Calculated properties

- In6AlAs7 (space group Cm, No. 8): r2SCAN meta-GGA volume 27.6 Å³/atom
- ZrHfO4 (space group P2/c): GGA-PBE volume 14.5 Å³/atom